Computed values

We ran r2SCAN on Nb4Al2CN (space group P-3m1) and found that its density of states N(E) averaged over approximately E_F ± 0.4 eV is 0.340 states/eV per atom.

We ran PBEsol+SOC on NpSbSe (space group P4/nmm) and found that its density of states N(E) averaged over approximately E_F ± 0.4 eV is 1.743 states/eV per atom, its largest atomic spin magnetic moment is 3.352 μB and its largest orbital moment magnitude on any atom is 3.205 μB.

When ThCr2Si2-type BaRu2As2 is calculated with LDA, the density of states N(E) averaged over approximately E_F ± 0.4 eV is 0.423 states/eV per atom.

We ran HSE06 on Y3Pd2 (space group P4/mbm) and found that its density of states N(E) averaged over approximately E_F ± 0.4 eV is 0.770 states/eV per atom.

We ran HSE06 on oxygen-site nitrogen (N_O) (site 4 of 4) in K2H2Co3V2O10 (space group C2/m) (1 in 20) (remark: doubtful: the cell isn't fully relaxed) and found that its density of states N(E) averaged over approximately E_F ± 0.4 eV is 0.000 states/eV per atom, its net magnetic moment of the simulation cell (spin only) is 17 μB and its largest atomic spin magnetic moment is 2.696 μB.

We ran PBEsol on Ge7Si5C2 (space group R3m) and found that its density of states N(E) averaged over approximately E_F ± 0.4 eV is 0.122 states/eV per atom.

When a neutral copper interstitial defect (Cu_i) in VSn3S8 (space group R-3m) (24-atom cell) is calculated with AM05, the density of states N(E) averaged over approximately E_F ± 0.4 eV is 0.365 states/eV per atom, the spin polarisation in the vicinity of the Fermi level is 71.23 %, the net magnetic moment of the simulation cell (spin only) is 3.001 μB and the largest atomic spin magnetic moment is 1.302 μB.

We ran PBEsol on nickel-site palladium (PdNi) (next to 2 Au and 10 Ni) in Ni8Au (space group I4/mmm) (12.5% Pd) and found that its density of states N(E) averaged over approximately E_F ± 0.4 eV is 1.479 states/eV per atom, its spin polarisation in the vicinity of the Fermi level is -64.68 %, its net magnetic moment of the simulation cell (spin only) is 4.664 μB and its largest atomic spin magnetic moment is 0.674 μB.

We ran BEEF-vdW on tantalum-site titanium (TiTa) (site 1 of 2) in 6R-TaS2 (space group R3m) (1 in 8) (remark: doubtful: the cells may differ in a second way, such as a distortion that only some of them made, so their differences needn't come from the stated change) and found that its density of states N(E) averaged over approximately E_F ± 0.4 eV is 0.498 states/eV per atom.

When MnNi3Te3Se (space group R3m) is calculated with LDA, the density of states N(E) averaged over approximately E_F ± 0.4 eV is 0.715 states/eV per atom.

We ran r2SCAN on gallium-site germanium (GeGa) (5-fold site) in Ca2Zn4Ga3Al (space group C222) (1 in 9) and found that its density of states N(E) averaged over approximately E_F ± 0.4 eV is 0.291 states/eV per atom.

When a neutral Ti-on-Ta antisite in TiTaCo3Cu (space group R3m) (24-atom cell) is calculated with AM05, the density of states N(E) averaged over approximately E_F ± 0.4 eV is 1.361 states/eV per atom.

We ran HSE06 on Hf3UN4 (space group Pm-3m) and found that its density of states N(E) averaged over approximately E_F ± 0.4 eV is 0.422 states/eV per atom, its largest normal-mode wavenumber at the simulation cell's Brillouin-zone center is 513.9 1/cm and its ΔE_mix vs. Fm-3m UN and Fm-3m HfN is 25.23 meV/atom.

When Sb substituting for Ge in YGe (space group Pnma) (1 in 16) is calculated with HSE06, the density of states N(E) averaged over approximately E_F ± 0.4 eV is 0.373 states/eV per atom.

When N substituting for C (next to 3 Mo and 3 Ta) in Ta3MoC2 (space group P3m1) (1 in 8) is calculated with r2SCAN, the density of states N(E) averaged over approximately E_F ± 0.4 eV is 0.346 states/eV per atom.

We ran HSE06 on indium-site lead (PbIn) in InAu2Bi (space group Pmmn) (1 in 8) and found that its density of states N(E) averaged over approximately E_F ± 0.4 eV is 0.340 states/eV per atom.

When magnesium-site indium (InMg) in MgRh2 (space group Fd-3m) (1 in 8) is calculated with HSE12s, the density of states N(E) averaged over approximately E_F ± 0.4 eV is 0.543 states/eV per atom.

We ran r2SCAN on indium-site tin (SnIn) in Ti6CoIn2 (space group P-62m) (1 in 6) and found that its density of states N(E) averaged over approximately E_F ± 0.4 eV is 1.124 states/eV per atom.

We ran HSE12s on a neutral Ca interstitial in Ca2Pt4Zn3Ga (space group P-4m2) (30-atom cell) and found that its density of states N(E) averaged over approximately E_F ± 0.4 eV is 0.280 states/eV per atom.

We ran HSE06 on a neutral Rh-on-Ru antisite in RuRh2Al3 (space group P4/mmm) (24-atom cell) and found that its density of states N(E) averaged over approximately E_F ± 0.4 eV is 0.154 states/eV per atom.

When orthorhombic GdNiO3 is calculated with HSE06, the density of states N(E) averaged over approximately E_F ± 0.4 eV is 0.093 states/eV per atom, the spin polarisation in the vicinity of the Fermi level is 100 % and the largest atomic spin magnetic moment is 6.934 μB.

When PdSi2 (space group Pnnm) is calculated with HSE06 (remark: doubtful: the k-mesh, or the interpolation on it, may be too coarse), the density of states N(E) averaged over approximately E_F ± 0.4 eV is 0.253 states/eV per atom.

We ran MS-PBEl on a neutral gallium vacancy (Vac_Ga) in V6PtGa (space group Pm-3) (32-atom cell) and found that its density of states N(E) averaged over approximately E_F ± 0.4 eV is 1.146 states/eV per atom.

When a neutral Ni vacancy (site 2 of 2) in RuNi3Si8 (space group Fmmm) (24-atom cell) is calculated with MS-PBEl, the density of states N(E) averaged over approximately E_F ± 0.4 eV is 0.247 states/eV per atom.

We ran HSEsol on Bi substituting for Hg in Ag2HgSnSe2Te2 (space group Fmm2) (1 in 4) and found that its density of states N(E) averaged over approximately E_F ± 0.4 eV is 0.111 states/eV per atom.

When a neutral tungsten vacancy (VW) in TaW2Mo3 (space group P4/mmm) (24-atom cell) is calculated with PBEsol, the density of states N(E) averaged over approximately E_F ± 0.4 eV is 0.678 states/eV per atom.

We ran LDA on Hf2Pd9Sn (space group P4/mmm) and found that its density of states N(E) averaged over approximately E_F ± 0.4 eV is 0.164 states/eV per atom.

When Pb substituting for Ti in Ti2GaN (space group P63/mmc) (25% Pb) is calculated with optB88-vdW, the density of states N(E) averaged over approximately E_F ± 0.4 eV is 0.474 states/eV per atom.

We ran r2SCAN on a neutral platinum-on-nickel antisite defect (PtNi) (site 5 of 5) in Fe3PtNi8 (space group P2/m) (24-atom cell) and found that its density of states N(E) averaged over approximately E_F ± 0.4 eV is 0.627 states/eV per atom, its spin polarisation in the vicinity of the Fermi level is -56.45 %, its net magnetic moment of the simulation cell (spin only) is 30.72 μB and its largest atomic spin magnetic moment is 3.189 μB.

We ran HSE06 on Co2Cu2Ni3 (space group P-1) and found that its density of states N(E) averaged over approximately E_F ± 0.4 eV is 0.287 states/eV per atom, its spin polarisation in the vicinity of the Fermi level is -29.55 % and its largest atomic spin magnetic moment is 2.072 μB.

When Hf3S3Se2Te (space group P3m1) is calculated with r2SCAN (remark: doubtful), the density of states N(E) averaged over approximately E_F ± 0.4 eV is 0.153 states/eV per atom.

When a neutral O interstitial in Y2Fe3Al (space group R-3m) (24-atom cell) is calculated with r2SCAN, the density of states N(E) averaged over approximately E_F ± 0.4 eV is 0.880 states/eV per atom, the spin polarisation in the vicinity of the Fermi level is -39.85 %, the net magnetic moment of the simulation cell (spin only) is 22.3 μB and the largest atomic spin magnetic moment is 2.639 μB.